| Compound | Symmetry | Theory | Magnetic moment per atom [μB per atom] |
|---|---|---|---|
| GaAlSe3 | P31c | r2SCAN+rVV10 | 0.0 |
| TiV2C2 | #166 | r2SCAN | 0.0 |